According to B2GP-PLYP-D3(BJ)//ωB97X-D3(BJ), the gas-phase dissociative ionization e⁻ + Pt(MeCp)Me3 → Pt(MeCp)Me2⁺ + CH3 + 2 e⁻ (remark: not checked against measurements) has a thermochemical threshold at 0 K of 8.84 eV.

According to rev-vdW-DF2, CH3CH2CH2* dissociation to CH3CH2CH* + H* on the TiN(100) surface exposing both N and Ti (remark: this method missed its lab check) has an activation barrier relative to the adsorbed reactant of 1.85 eV.

At the rev-vdW-DF2//r2SCAN+rVV10 level, the reaction O(surface) + 2 HBr(g) → 2 Br(surface) + H2O(g) on initially bare bixbyite In2O3(111), after replacing 1.7 O per nm² by 2 Br each (1.78 nm² cell) (remark: not checked against measurements) shows an integral reaction energy at this coverage, averaged from zero coverage of -2.99 eV and an interval-averaged reaction energy (coverage from 0.6/nm² to the current coverage) of -2.88 eV.

At the PBEsol + Landauer transport level, the (3 -2 5)//(-4 1 -5) asymmetric boundary (96°) in MnP-structured NiSi (remark: the same calculation in r2SCAN missed its lab check on pure metals' clean boundaries; a lower structure may exist; may not be converged) shows a RA product of 2.03 fΩ m², a 1 − T̄ for electrons incident from the (3 -2 5) grain (T̄ = mean transmission probability) of 54.8 %, a 1 − T̄ for electrons incident from the (-4 1 -5) grain (T̄ = mean transmission probability) of 56.2 % and a G/A (Landauer) of 0.2737 ×10¹⁵ S/m².

At the LAK on r2SCAN geometries level, an In atom (with a share of the trapped electrons; neighbours O at 2.15, 2.18 and 2.36 Å; H at 1.99 Å; nearest metal Zn at 2.87 Å; 1.85 Å from the defect) at an O vacancy holding one H (charge -1; as H on metal; the missing O was bonded to 3 In and 1 Zn; nearest metals In at 1.8 Å, In at 2.0 Å, Zn at 2.1 Å, In at 3.2 Å and In at 3.4 Å) in In-Zn-O in the amorphous phase (In:Zn at. ratio 2:1) (remark: such values missed their lab check, which had only other elements; a learned potential made the glass; it may ionize in a larger cell; metals trap two of the electrons, and in HSE06 such forms are almost never as stable as charge +1; includes a lasting rearrangement of the glass; the sign means little, as η is near 1) shows a nuclear quadrupole interaction constant C_Q(¹¹⁵In) of -194 MHz and a η (EFG) of 0.79.

According to rev-vdW-DF2//r2SCAN+rVV10, the Si2Cl6/Ge(100) adsorption system, bare p(2×2) substrate with buckled dimers (non-dissociative adsorption, θ = 0.78 nm⁻²) (remark: the same calculation in r2SCAN+rVV10 missed its lab check; at best metastable, as a reacted form is lower in r2SCAN+rVV10) has an E_ads (negative for stable adsorption) of -0.59 eV.

According to B3LYP-D4/C-PCM with no outer waters, aqueous C7H5O3⁻ (singlet, protonated at phenolic O; ligand, in any protonation state: salicylate) has a harmonic wavenumber of the highest-frequency mode of 3206 1/cm.

According to BEEF-vdW on rev-vdW-DF2 geometries, an ordered monolayer of the thiol C2H6S (R-SH → RS* + H*, R = ethyl, H* on a surface anion) on pristine α-Al2O3(0001) (areal density 2.56 nm⁻², 1-molecule supercell) (remark: this kind of calculation missed its lab check; such changes were mostly too negative) has a change in work function after coating, taken as the vacuum-level step with band bending neglected of 1.34 eV.

According to r2SCAN-D4/SMD//B3LYP-D4, the aqueous cleavage of the Si-O bond of Si(OCH3)2(CH=CH2)-OCH3 by OH⁻ (explicit solvation by 3 further H2O, 1 mol dm⁻³ etchant, by an associative mechanism) (remark: this method missed its lab check) has an overall free-energy barrier ΔG‡ (25 °C, largest climb from the reactants or any earlier minimum) of 65.6 kJ/mol and a log10 of the Eyring rate constant per bond (s⁻¹) at 25 °C and 1 M etchant of 1.3.

At the HSE06 on r2SCAN geometries level, a Zn atom (bonded to 4 O at 1.91 to 2.08 Å) in a-In–Ga–Zn–O with cation ratio In:Ga:Zn = 2:1:2 (quenched sample no. 3, free of defects) (remark: such values missed their lab check; a learned potential made the glass) shows a ⁶⁷Zn quadrupolar coupling constant C_Q of -26.9 MHz.

At the B2GP-PLYP-D3(BJ)//ωB97X-D3(BJ) level, neutral loss of SiH3 on electron ionization of gaseous Ta(SiH3)Cl4 (products: TaCl4⁺ + SiH3 + 2 e⁻) (remark: not checked against measurements) shows a thermochemical threshold at 0 K of 9.07 eV.

According to rev-vdW-DF2, the reaction Al(CH3)3Cl* → Al(CH3)3* + Cl* on Al-terminated θ-CuAl2(001) (remark: this method puts whole depositions too far uphill) has a reaction energy E_rxn, non-interacting separate adsorbates of -0.15 eV.